Q: What does PBEsol give for Bi4AsO4I [C2/m] (+1.5% uniaxial strain along [100])?
A: The lattice constant a is 13.07 Å, the lattice constant b is 3.889 Å, the lattice constant c is 8.085 Å, the density is 9.270 g/cm³, the mean distance to the nearest neighbour is 2.457 Å and the shortest distance from O to its first shell of neighbours is 2.236 Å.

Task: estimate the PBEsol result for RuNiSi4 [R-3m] (at 5 GPa).
Answer: lattice constant a 3.820 Å, lattice constant c 19.25 Å, density 5.571 g/cm³, mean distance to the nearest neighbour 2.328 Å, shortest distance from Si to its first shell of neighbours 2.301 Å and longest distance from Si to its first shell of neighbours 2.857 Å

Q: What does PBE+U give for PtV2O6 [Cmmm]?
A: The lattice constant a is 5.852 Å, the lattice constant b is 13.57 Å and the lattice constant c is 5.533 Å.

Task: estimate the PBE result for Ga6NP5 [C222] (+1.2% biaxial strain in the (001) plane).
Answer: lattice constant a 5.420 Å, lattice constant b 16.16 Å, lattice constant c 5.297 Å, density 4.204 g/cm³, mean distance to the nearest neighbour 2.247 Å and shortest distance from P to its first shell of neighbours 2.351 Å

Q: What does PBE give for RuCoIr2Si8 [P2/m] (+3% uniaxial strain along [010])?
A: The lattice constant a is 6.865 Å, the lattice constant b is 4.001 Å, the lattice constant c is 6.893 Å, the density is 7.156 g/cm³, the mean distance to the nearest neighbour is 2.373 Å and the shortest distance from Ru to its first shell of neighbours is 2.415 Å.

Q: What does PBE give for cubic RbPbBr3 (at 4 GPa)?
A: The lattice constant a is 5.692 Å, the density is 4.794 g/cm³, the mean distance to the nearest neighbour is 3.082 Å, the shortest distance from Rb to its first shell of neighbours is 4.025 Å, the longest distance from Rb to its first shell of neighbours is 4.025 Å and the change in volume is -13.95 %.

Task: estimate the PBE result for ScSbTe3 [Immm] (at 4 GPa).
Answer: lattice constant a 4.101 Å, lattice constant b 6.063 Å, lattice constant c 22.89 Å, density 6.412 g/cm³, mean distance to the nearest neighbour 2.925 Å and mean distance from the Sc site to its 6 nearest neighbours 2.968 Å

Task: estimate the PBE+U result for Eu2FeO3 [C2/c].
Answer: lattice constant a 5.429 Å, lattice constant b 11.17 Å, lattice constant c 12.48 Å and β of the conventional cell 96.70 °